Simulation summary

HSE06 + one-dimensional multiphonon theory run on monoclinic HfO2 (P21/c), Mo on Hf's site, net spin 2 μB at charge 0 and 3 μB at charge -1 (remark: from an extrapolated curve; such values missed their lab check badly, and real capture can be far faster) finished: electron capture cross-section σn at 300 K via direct multiphonon emission, defect charge q = 0 before capture = 7.3e-16 cm², electron capture cross-section σn at 150 K via direct multiphonon emission, defect charge q = 0 before capture = 9.6e-16 cm², electron capture cross-section σn at 450 K via direct multiphonon emission, defect charge q = 0 before capture = 6.1e-16 cm², electron capture coefficient Cn at 300 K by direct multiphonon capture, initial charge state 0 = 6.8e-09 cm³/s, apparent activation energy for thermally activated electron capture, from σn(T) near 300 K, capture at charge 0 = -0.01 eV
HISS + one-dimensional multiphonon theory with HSE06 coupling run on 4H-silicon carbide (P63mc, hexagonal), W interstitial, total spin moment of 0 μB in the +2 charge state and 1 μB in the +1 charge state (remark: depends on where the coupling is taken; such values missed their lab check badly, and real capture can be far faster) finished: σp (direct multiphonon, 300 K, q = +1) = 1.2e-23 cm²